DFT results

With PBEsol on HSE06 geometries, we obtain for a defect pair of a hydrogen interstitial defect and lanthanum incorporated on the aluminum sublattice in alpha-aluminum(III) oxide (charge 0, spin 1/2, about C1 symmetry, nucleus: Al with 6 O at 1.86 to 1.98 Å and 1 H at 1.90 Å, 1.9 Å from the atom with the most spin) (remark: this charge is never the stable one; the isotropic part lacks core polarization) an isotropic ²⁷Al hyperfine coupling a of -16.9 MHz and an axial ²⁷Al hyperfine coupling b (A∥ = a + 2b) of 3.51 MHz. With PBEsol on HSE06 geometries, we obtain for a defect pair of a hydrogen interstitial defect and magnesium incorporated on the aluminum sublattice in AlN (aluminium nitride) (charge +1, spin 1/2, about Cs symmetry, nucleus: Al with 4 N at 1.87 to 1.91 Å, 1.91 Å from the atom with the most spin, mean of 2 alike) (remark: the isotropic part lacks core polarization) an isotropic ²⁷Al hyperfine coupling a of -14.2 MHz and an axial ²⁷Al hyperfine coupling b (A∥ = a + 2b) of 0.38 MHz. Calculations on a defect pair of tantalum incorporated on the hafnium sublattice and aluminum incorporated on the hafnium sublattice in ferroelectric orthorhombic hafnium(IV) oxide (charge -1, spin 1/2, about C1 symmetry, nucleus: Al with 6 O at 1.89 to 2.10 Å, part of the defect, 3.73 Å from the atom with the most spin) with PBEsol on HSE06 geometries (remark: the electron may be partly the host's own; the isotropic part lacks core polarization) yield an isotropic ²⁷Al hyperfine coupling a of 1.19 MHz and an axial ²⁷Al hyperfine coupling b (A∥ = a + 2b) of 0.35 MHz. With HSE06, we obtain for a defect pair of beryllium incorporated on the silicon sublattice and aluminum incorporated on the silicon sublattice in 4H-carborundum (4H polytype, charge -1, spin 1, on the hexagonal site of Si and the hexagonal site of Si, about C1 symmetry, nucleus: Al with 4 C at 1.96 to 2.01 Å, part of the defect, 3.63 Å from the atom with the most spin) (remark: the ground state is unsure; rough, as it's sensitive to the k-mesh; the isotropic part lacks core polarization) an isotropic ²⁷Al hyperfine coupling a of -11.5 MHz and an axial ²⁷Al hyperfine coupling b (A∥ = a + 2b) of 4.88 MHz. With DD-PBE0 on HSE06 geometries, we obtain for a defect pair of silicon incorporated on the germanium sublattice and aluminum incorporated on the germanium sublattice in α-quartz germanium(IV) oxide (space group P3$_1$21, #152) (charge +1, spin 1, about C1 symmetry, nucleus: Al with 4 O at 1.68 to 1.84 Å, part of the defect, 1.84 Å from the atom with the most spin) (remark: the isotropic part lacks core polarization) an isotropic ²⁷Al hyperfine coupling a of -24.7 MHz and an axial ²⁷Al hyperfine coupling b (A∥ = a + 2b) of -0.83 MHz. Calculations on a defect pair of a substitutional gold atom and a substitutional aluminum atom in Si (elemental silicon) (charge 0, spin 1, about C3v symmetry, nucleus: Al with 3 Si at 2.43 Å and 1 Au at 2.56 Å, part of the defect, 2.56 Å from the atom with the most spin) with r2SCAN on HSE06 geometries (remark: the ground state is unsure; the isotropic part lacks core polarization) yield an isotropic ²⁷Al hyperfine coupling a of -9.81 MHz and an axial ²⁷Al hyperfine coupling b (A∥ = a + 2b) of -0.30 MHz. Calculations on a defect pair of aluminum incorporated on the yttrium sublattice and aluminum incorporated on the yttrium sublattice in cubic yttrium sesquioxide (charge +1, spin 1/2, on the Y site with 6 O at a mean 2.28 Å and the Y site with 6 O at a mean 2.28 Å, about C1 symmetry, nucleus: Al with 5 O at 1.85 to 1.97 Å, part of the defect, 1.97 Å from the atom with the most spin) with PBEsol on HSE06 geometries (remark: a lower, rearranged state exists; the isotropic part lacks core polarization) yield an isotropic ²⁷Al hyperfine coupling a of -19.5 MHz and an axial ²⁷Al hyperfine coupling b (A∥ = a + 2b) of 0.65 MHz. Calculations on a defect pair of a vacant oxygen site and aluminum incorporated on the silicon sublattice in zircon-type ZrSiO$_4$ (charge 0, spin 1/2, about Cs symmetry, nucleus: Al with 3 O at 1.71 to 1.72 Å, part of the defect and with the most spin) with r2SCAN on HSE06 geometries (remark: the isotropic part lacks core polarization) yield an isotropic ²⁷Al hyperfine coupling a of 305 MHz and an axial ²⁷Al hyperfine coupling b (A∥ = a + 2b) of 25.1 MHz. Calculations on a defect pair of tantalum incorporated on the zirconium sublattice and aluminum incorporated on the zirconium sublattice in monoclinic zirconium(IV) oxide (space group P2$_1$/c, #14) (charge +1, spin 1/2, about C1 symmetry, nucleus: Al with 6 O at 1.85 to 2.07 Å, part of the defect, 2.07 Å from the atom with the most spin) with PBEsol on HSE06 geometries (remark: a lower, rearranged state exists; the isotropic part lacks core polarization) yield an isotropic ²⁷Al hyperfine coupling a of -17.1 MHz and an axial ²⁷Al hyperfine coupling b (A∥ = a + 2b) of 0.53 MHz.